{"formula": "Ca4PBr5", "sg": "#12", "xc": "r2SCAN", "formation energy [eV/atom]": -2.22}
{"formula": "RbCa3ZnPAs2", "sg": "#25", "xc": "mBEEF", "hole mass (harmonic mean over directions) [m_e]": 0.865}
{"formula": "KLiO", "sg": "#216", "case": "in the unit cell of LiAgO", "xc": "MACE-MPA-0+D3(BJ) (machine-learned potential)", "remark": "without LO-TO splitting", "highest zone-center phonon frequency [cm-1]": 414}
{"formula": "NiSbO2", "sg": "#20", "case": "under uniaxial strain of +3% in the [100] direction", "xc": "v2-sregTM", "net magnetic moment [μB/atom]": 0.26}
{"formula": "ordered Mo0.5W0.5Pt4", "sg": "#83", "xc": "HSE06", "bulk modulus [GPa]": 300}
{"formula": "Cr2AlB2", "sg": "Cmmm", "xc": "LDA", "volume [Å³/atom]": 9.1}
{"formula": "Sr6ZrO8", "sg": "#225", "case": "at a pressure of 2 GPa", "xc": "PET-OMat-S+D3(BJ) (machine-learned potential)", "volume [Å³/atom]": 17.0}
{"formula": "ordered LaOCl0.5I0.5", "sg": "#99", "xc": "mBEEF", "remark": "doubtful: it relaxed to a cell whose proportions differ from the given one's by over 8%", "volume [Å³/atom]": 24.7}
{"formula": "B2SbAs", "sg": "#115", "xc": "PBEsol", "volume [Å³/atom]": 15.7}
{"formula": "KGaH2", "sg": "#63", "xc": "TM", "remark": "doubtful", "hole mass (harmonic mean over directions) [m_e]": 0.300}
{"formula": "bcc wolfram", "xc": "r2SCAN", "electron-phonon coupling constant λ": 0.254, "electrons' mean free path at 300 K [nm]": 19.47, "experiment": "electron–phonon coupling constant = 0.28 (bulk value)"}
{"formula": "ordered Ga0.4Al0.6As", "sg": "#8", "case": "under uniaxial strain of -1.6% in the [100] direction", "xc": "SevenNet-0 (machine-learned potential)", "volume [Å³/atom]": 23.4}
{"formula": "Fr6H2Br3Cl", "sg": "#8", "xc": "HSE06", "calculated band gap [eV]": 3.49}
{"formula": "TiHfPtSe6", "sg": "#149", "xc": "r2SCAN+rVV10", "density [g/cm³]": 7.024, "mean distance to the nearest neighbour [Å]": 2.558, "lattice constant a [Å]": 6.241, "lattice constant c [Å]": 6.275, "mean distance from the Hf site to its 6 nearest neighbours [Å]": 2.654}
{"formula": "Ti2VMo2", "sg": "#166", "xc": "r2SCAN+SOC", "formation energy [eV/atom]": -0.07}
{"formula": "MgCdSe2", "sg": "I-42d", "xc": "PBEsol", "highest zone-centre vibration of the computed cell [cm⁻¹]": 287.0}
{"formula": "ordered Sr0.5Ca0.5O2", "sg": "#5", "case": "under biaxial strain of -1.5% in the (001) plane", "xc": "r2SCAN", "lowest optical phonon at the zone centre (negative if imaginary) [cm⁻¹]": 133.4, "mean lattice thermal conductivity at 300 K [W/(m K)]": 5.877, "mean lattice thermal conductivity at 300 K with a single isotope of each element [W/(m K)]": 5.897}
{"formula": "BaSrMgMoO6", "sg": "#216", "case": "at a pressure of 20 GPa", "xc": "AM05", "remark": "without LO-TO splitting", "highest zone-center phonon frequency [cm-1]": 906}
{"formula": "15R-zinc(II) sulfide", "case": "under biaxial strain of +0.8% in the (0001) plane", "xc": "PBEsol", "calculated smallest direct gap [eV]": 2.123, "experiment": "unstrained ZnS (β, F-43m): band gap = 3.6 eV (0 K)"}
{"formula": "Cd4Zn3S6Se", "sg": "#160", "xc": "Stillinger-Weber (force field)", "lowest optical phonon at the zone centre (negative if imaginary) [cm⁻¹]": 35.14}
{"formula": "Ca3In2O6", "sg": "#139", "xc": "PBEsol", "remark": "without LO-TO splitting", "highest zone-center phonon frequency [cm-1]": 679}
{"formula": "Ti2ZnGe", "sg": "#139", "xc": "WC+SOC", "density of states within about 0.2 eV of the Fermi level [states/eV per atom]": 0.714, "mean Fermi velocity [10⁵ m/s]": 3.394}
{"formula": "ordered KMg0.5Cd0.5P", "sg": "#115", "xc": "vdW-DF-C09", "calculated band gap [eV]": 1.05}
{"formula": "Zr2AuCu", "sg": "#123", "xc": "PBEsol", "bulk modulus [GPa]": 141}
{"formula": "SrSe2", "sg": "#15", "xc": "AFQMC", "cohesive energy [eV/atom]": 3.848}
{"formula": "cubic Pt3Al", "case": "under uniaxial strain of -1.5% in the [111] direction", "xc": "MACE-MPA-0 (machine-learned potential)", "lowest optical phonon at the zone centre (negative if imaginary) [cm⁻¹]": 91.86}
{"formula": "strontium dicarbide-II", "xc": "r2SCAN", "mean electronic relative permittivity": 3.360, "long-wavelength refractive index (mean over directions)": 1.833}
{"formula": "CaZrGeO5", "sg": "C2/c", "case": "+1.6% biaxial strain in the (001) plane", "xc": "PBEsol", "static dielectric constant": 24.5}
{"formula": "Ti5Nb", "sg": "#191", "xc": "PBEsol", "elastic Debye temperature [K]": 363.4}
{"formula": "RuNi4Al5", "sg": "#123", "xc": "PBEsol", "bulk modulus [GPa]": 180}
{"formula": "PbSeS", "sg": "#46", "xc": "LDA", "volume [Å³/atom]": 23.9}
{"formula": "Ca2BiCl", "sg": "#166", "xc": "HSE06", "volume [Å³/atom]": 31.5}